PBE+D3(BJ) predicts that Sn₃ZnO₄ [P4mm] (at p = 6 GPa) has a change in volume of -13.29 %.